HSE06 hybrid DFT gives gasparite-(La) (lanthanum arsenate) a calculated band gap of 6.41 eV.
r2SCAN meta-GGA gives chalcopyrite BeGeAs₂ a largest eigenvalue of κ_lat (r2SCAN, phonon BTE, T = 300 K) of 46.36 W m⁻¹ K⁻¹.
Boltzmann equation in the hybrid HSE06 predicts that triclinic copper magnesium vanadium oxide Cu₃MgV₄O₁₄ [P1] (temperature: 300) has a mean frequency-normalised phonon linewidth at room temperature from HSE06 Boltzmann transport of 3.58 % and a relative weight of the Wigner coherence term in κ_lat at room temperature (BTE with the HSE06 hybrid functional) of 29.20 %.
DFT (PBEsol) predicts that a (0 2 1)-oriented surface of orthorhombic RuBe₄ intermetallic [Cmcm] has an E_surf of 2.55 J/m2.
Experimentally, InP (F-43m) has a surface energy of 0.86 J/m² ((110) face, fracture surface energy). r2SCAN meta-GGA predicts that a (101̄0)-oriented surface of wurtzite indium(III) phosphide has an E_surf of 0.63 J/m2.
r²SCAN+rVV10 predicts that the (110) surface of Hg2ZnSe2S [Cmc21] has an E_surf of 0.34 J/m2.
r2SCAN meta-GGA gives a (112̄3)-oriented surface of rhombohedral indium gallium oxide In₃GaO₆ [R3̄] an E_surf of 1.29 J/m2.
r²SCAN+U predicts that cubic neodymium copper iron oxide NdCu₃Fe₄O₁₂ [Im3̄] has a Γ_4ph/Γ_total of heat-carrying phonons at room temperature (r2SCAN+U, BTE) of 3.6 %.